{"compound": "KNbO3", "space_group": "Amm2", "method": "DD-r2SCANH", "theoretical lowest direct band-gap energy E_dir [eV]": 5.043}
{"compound": "ZrW3O8", "space_group": "P1", "method": "r²SCAN", "mass density [g/cc]": 10.10, "mean nearest-neighbour (NN) spacing [Å]": 2.027, "lattice parameter along the a axis [Å]": 4.741, "cell length b [Å]": 4.963, "cell parameter along the c axis [Å]": 5.548, "mean Zr–neighbor distance (7 nearest neighbors) [Å]": 2.145}